DFT results

At the PBE0-D3(BJ)//ωB97X-D3(BJ) level, the product complex of the gas-phase ligand exchange In(CH3)3 + SiF4 → In(CH3)2F + SiF3CH3 (singlet) (remark: not checked against measurements) shows an enthalpy at 298 K relative to the separated reactants of -39.5 kJ/mol.
According to ωB97M-V//ωB97X-D3(BJ), an intermediate of the gas-phase ligand exchange Ga(C2H5)2(CH3) + Al(CH3)3 → Ga(C2H5)(CH3)2 + Al(C2H5)(CH3)2 (singlet, with both the old and the new bonds) (remark: not checked against measurements) has an enthalpy at 298 K relative to the separated reactants of -60.1 kJ/mol.
According to PW6B95-D3(BJ)//ωB97X-D3(BJ), the gas-phase reactant complex of V(N(CH3)2)4 + HCOOH -> V(N(CH3)2)3(HCOO) + HN(CH3)2 (protolysis) (multiplicity = 2) (remark: not checked against measurements) has an enthalpy at 298 K relative to the separated reactants of -36.9 kJ/mol.
At the PW6B95-D3(BJ)//ωB97X-D3(BJ) level, the product complex of the gas-phase reaction Hf(CH3)2Cp2 + Si(NH2)4 → Hf(CH3)2(NH2)Cp + Si(NH2)3(cyclo[CHCHCHCHCH]) (singlet; second reactant: a molecular model of an amino group; surface modeled: silicon nitride) (remark: not checked against measurements) shows an enthalpy at 298 K relative to the separated reactants of 102.3 kJ/mol.